Computed values

A Ga atom (bonded to 5 O; 3.93 Å from the defect) at an O vacancy holding two H (charge 0; as two H on metals; the missing O was bonded to 1 In, 1 Ga and 2 Zn; nearest metals Ga at 1.9 Å, Zn at 2.2 Å, In at 2.4 Å, Zn at 2.5 Å and Ga at 3.5 Å) in amorphous InGaZnO4 (cooled at 3 K/ps) was studied in LAK on r²SCAN geometries (remark: such values missed their lab check; a learned potential made the glass), where its nuclear quadrupole coupling constant C_Q of ⁷¹Ga equals 16.3 MHz.
5-atom palladium cluster on the (0001) surface of cobalt (lowest form found, unreacted with the surface) was studied in r²SCAN+rVV10 (remark: this method missed its lab check; a larger cell may hold a lower, longer shape; this method wrongly makes the bulk metal magnetic), where its formation energy per atom relative to the bulk metal equals 0.20 eV.
Within r²SCAN + SOC, gamma-AgMgSb (r2SCAN structure) (remark: without dispersion, so weakly bound layers or chains may lie too far apart) is found to have a specific Sharvin conductance, (001) plane of 0.120 ×10¹⁵ S/m², a specific Sharvin conductance, (110) plane of 0.128 ×10¹⁵ S/m² and a specific Sharvin conductance, (111) plane of 0.131 ×10¹⁵ S/m².
Within CCSD(T)//ωB97X-D3(BJ), the reaction Co(CH<sub>2</sub>CHCH<sub>2</sub>)(CO)<sub>3</sub>(g) + SiH<sub>4</sub>(g) → Co(SiH<sub>3</sub>)(CO)<sub>3</sub>(g) + CH<sub>3</sub>CHCH<sub>2</sub>(g) (remark: not checked against measurements; a large T1 diagnostic) is found to have a reaction enthalpy ΔH<sub>r</sub> (298 K) of 66.9 kJ/mol.
Within transition-state theory with Eckart tunneling on r²SCAN-D4//ωB97X-D3(BJ) (ωB97X-V for some structures), the reaction NiCl<sub>2</sub>(g) + Si<sub>2</sub>H<sub>6</sub>(g) → Ni(SiH<sub>3</sub>)Cl(g) + SiH<sub>3</sub>Cl(g) (remark: not checked against measurements) is found to have a log10 rate constant (cm3 molecule-1 s-1, 100 °C, high-P limit) of -16.4, a log10 rate constant (cm3 molecule-1 s-1, 200 °C, high-P limit) of -15.8, a log10 rate constant (cm3 molecule-1 s-1, 300 °C, high-P limit) of -15.3 and a log10 rate constant (cm3 molecule-1 s-1, 400 °C, high-P limit) of -14.9.
Within HSE06 on r²SCAN+rVV10 geometries, (Al,Ga):ZrO<sub>2</sub>, tetragonal P42/nmc, 6.25% Al plus 6.25% Ga cation-site substitution with compensating vacancies on 3.12% of O sites (stress-free, one quasi-random Zr28Al2Ga2O62 cell) (remark: not checked against measurements; the polar phase is strongly distorted; the tetragonal cell is distorted, and is tetragonal only on average) is found to have a highest occupied level relative to that of the polar Pca2_1 phase, aligned at the anions of 0.08 eV and a CBM relative to the polar Pca21 phase's CBM, anion-aligned of -0.04 eV.
B on a lattice site next to N on a lattice site in diamond cubic Si in No. 227 (charge 0, C3v symmetry) was studied in r2SCAN, where its mean bond length d_N–Si from the defect N to its 3 nearest Si atoms (64-atom host supercell, 1×1×1 k-mesh) equals 1.853 Å, its mean bond length d_B–Si from the defect B to its 3 nearest Si atoms (64-atom host supercell, 1×1×1 k-mesh) equals 2.037 Å and its total spin moment m<sub>spin</sub> equals 0 μ_B.
Within RPBE//r²SCAN+rVV10, the etch step *Rh + *F → RhF(g) (the Rh is an adatom, and takes F from the terrace) on Rh(111) with 1.0 F per nm² on its terrace (0.99 nm² cell) (remark: not checked against measurements; its electronic state is in doubt; r2SCAN+rVV10's magnetism here may be an artefact; the open-shell product is less sure; the saddle may be that of another motion) is found to have a maximum energy climb along the path through desorption, from any state to a later one of 2.84 eV.
Within r²SCAN+rVV10, a full inhibitor layer of trichloro(propyl)silane (bound by Si(nPr)Cl3 → SiC3H7Cl2* + Cl*) on clean (111) surface of copper (1.48 nm² cell, 2.0 molecules per nm²) (remark: this method missed its lab check on layers' densities and losses) is found to have an average energy change of the reaction per molecule of -1.61 eV and a reaction energy for refilling the vacancy left by the most weakly bound molecule of -1.65 eV.
Within r²SCAN on r²SCAN+rVV10 geometries, a C atom (bonded to 2 H, C and Al; C-C 1.54 Å, C-Al 1.98 Å) of intact adsorbed AlEt3 on clean (-111)-oriented monoclinic HfO<sub>2</sub> surface (coverage 0.76 per nm²) is found to have a net Bader charge of the carbon atom in the ground state of -0.61 e, a net Bader charge of the core-ionized carbon atom, core-hole charge included of -1.29 e and an increase in the adsorbate's Bader electron population with the core hole (an overestimate of the charge transfer) of 0.11.
the gas-phase ion-pair formation e⁻ + 1,3-C4H6 → CH2CHCCH2⁺ + H⁻ + e⁻ (parent molecule: 1,3-butadiene) was studied in ωB97M-V//ωB97X-D3(BJ) (remark: not checked against measurements), where its reaction threshold energy from thermochemistry at 0 K equals 10.84 eV.
Within transition-state theory on optB88-vdW//r²SCAN+rVV10, the reaction MoOF4 → MoOF3* + F* on amorphous Si3N4 with 4.3 NH2 and 4.3 NH per nm² (1.16 nm² cell, gas at 10 Pa) (remark: r2SCAN+rVV10 missed its lab check on sticking probabilities; an electron probably moves on adsorption; its edge-sharing tetrahedra may be unusually reactive; one patch of a glass that a learned potential made; other bonds change too; the product can fall back, so it assumes a further step that takes 1 s; the slab has a lower form; with estimated vibrations) is found to have a log10(r<sub>net</sub> / s⁻¹) per site at 150 °C, competing reactions neglected of -0.2, a log10(r<sub>net</sub> / s⁻¹) per site at 250 °C, competing reactions neglected of 2.2, a log10(r<sub>net</sub> / s⁻¹) per site at 350 °C, competing reactions neglected of 2.3 and a log10(r<sub>net</sub> / s⁻¹) per site at 450 °C, competing reactions neglected of 0.8.
oxygen vacancy near the interface of germanium (001) with HfO<sub>2</sub> (0.4 Å into the amorphous HfO2 from interface 1, the upper (001) face of Ge against HfO2, total charge +1, reaction: H in the O vacancy → the vacancy + H on a nearby anion) was studied in r²SCAN + harmonic transition-state theory (remark: one path at one site in one model; may include a change elsewhere in the stack; only H's modes are counted; no tunnelling; not checked against measurements), where its hydrogen-to-deuterium isotope effect on the forward reaction rate at 125 °C equals 1.7, its hydrogen-to-deuterium isotope effect on the forward reaction rate at 400 °C equals 1.5, its reverse H/D kinetic isotope effect at 125 °C equals 5.1 and its reverse H/D kinetic isotope effect at 400 °C equals 2.6.
Pca2₁ ZrO<sub>2</sub> with 6.25% Al on cation sites, compensated by vacancies on 1.56% of O sites ((001) film at 0% biaxial strain, one quasi-random Zr30Al2O63 cell, uniform polarization reversal with oxygen crossing the cation planes, through Pbcm) was studied in LDA (remark: the same calculation in r2SCAN+rVV10 missed its lab check; real films switch at far lower fields), where its E<sub>c</sub> (intrinsic, max. path slope, forward) equals 17.1 MV/cm and its intrinsic switching field from the maximum slope of the energy path, backward equals 13.7 MV/cm.
Within ωB97M-V/SMD//B3LYP-D4 with 12 explicit outer waters plus a DLPNO-CCSD(T) correction found without them, the aqueous-phase ligand exchange equilibrium [In(NH<sub>3</sub>)<sub>3</sub>(H<sub>2</sub>O)<sub>3</sub>]³⁺ + NH<sub>3</sub> ⇄ [In(NH<sub>3</sub>)<sub>4</sub>(H<sub>2</sub>O)<sub>2</sub>]³⁺ + H<sub>2</sub>O (remark: the same calculation in ωB97M-V/SMD missed its lab check; the method's mean absolute error on like measurements is 2.3 log units) is found to have a log₁₀ K<sub>bind</sub> (25 °C) of 5.6.
Within RPBE//rev-vdW-DF2, the reaction CH3CH(CH2)O* → CH3CH(CH)O* + H* on Si/Ti-terminated C54-TiSi2(131) (axes a < b < c) (remark: not checked against measurements) is found to have an energy change of the surface reaction, each species adsorbed on its own of 0.51 eV.
Within ωB97M-V/C-PCM//B3LYP-D4, the aqueous reaction HCl + Si(OH)(OSiH3)3 → SiH3(OH) + SiCl(OH)(OSiH3)2 (undissociated molecules at 1 mol/L in pure water, no explicit solvent) (remark: checked against only a few measurements) is found to have a ΔG<sub>rxn</sub> at 25 °C of 23.0 kJ/mol.
Within optB88-vdW//rev-vdW-DF2, the NH<sub>2</sub>N adsorbate on Mo(111) (remark: the same calculation in rev-vdW-DF2 missed its lab check) is found to have a formation energy w.r.t. NH<sub>3</sub>(g) + H<sub>2</sub>(g) of 0.08 eV.
a neutral He atom interacting with a neutral Y atom in vacuum (lowest electronic state found, spin-unrestricted) was studied in scalar-relativistic LDA (remark: unlike r2SCAN's), where its difference between the numbers of majority- and minority-spin electrons at 0.9 Å equals 1.
The reaction O-H* + Ru(tmm)(CO)3 → O-Ru(CO)3(tmm·H)* (Ru(tmm)(CO)3 = tricarbonyl(trimethylenemethane)ruthenium) at a full inhibitor layer of aniline (bound by aniline + OH* → C6H6N* + H2O; 4.5 per nm²) on OH-terminated amorphous Al<sub>2</sub>O<sub>3</sub> (7.2 OH nm⁻²) (1.11 nm² cell) was studied in rev-vdW-DF2//r²SCAN+rVV10 (remark: not checked against measurements; from a constrained structure, not a true saddle; one patch of a glass that a learned potential made; the slab has a lower form), where its transition-state level, with the zero of energy at the separated reactants equals 8.28 eV, its barrier height measured from the adsorbed state equals 8.69 eV and its ΔE<sub>TS</sub>, inhibited minus uninhibited surface, each at its best site equals 7.58 eV.
Within PBE0-D3(BJ)/SMD//B3LYP-D4, the aqueous cleavage of the Si-O bond of SiF3-OSiH3 (a cluster model of SiO2) by water (helped by H2PO4⁻) (3 further explicit waters, etchant at 1 mol/L, an alternative to the lowest path found, associative path) (remark: this method missed its lab check) is found to have an effective activation Gibbs energy at 25 °C (maximum rise above the lowest preceding minimum, reactants included) of 51.8 kJ/mol.
Tricarbonyl(cycloheptatriene)molybdenum adsorbed on a full inhibitor layer of butanethiol (bound by BuSH → C4H9S* + ½ H2; 5.6 per nm²), less one molecule per cell, on bare TiN(100) (1.78 nm² cell, gas at 10 Pa) was studied in transition-state theory on rev-vdW-DF2//r²SCAN+rVV10 (remark: not checked against measurements; the reference layer relaxed to a lower form; with estimated vibrations), where its log₁₀ of the equilibrium fractional surface coverage of the undissociated molecule at 250 °C, reactions excluded equals -10.1.
Within CCSD(T)//ωB97X-D3(BJ), the gas-phase ion-pair formation e⁻ + ZnEtI → ZnEt⁺ + I⁻ + e⁻ (remark: not checked against measurements) is found to have a reaction threshold energy from thermochemistry at 0 K of 7.48 eV.
A Cl atom (bonded to Al of the surface) of reacted HCl (split into Cl (on Al) and H (on Al)) on pristine aluminum (111) substrate (coverage 0.91 per nm²) was studied in PBEsol ΔSCF on r²SCAN+rVV10 geometries (remark: its lab check passed, but had no case like this; other products may be lower), where its Cl 2p3/2 BE (vs. E<sub>F</sub>, one-point calibration to experiment) equals 198.17 eV.